Calculated properties

We ran r2SCAN on Ca2PbZrO6 (#146) and found that its energy of formation is -2.75 eV/atom.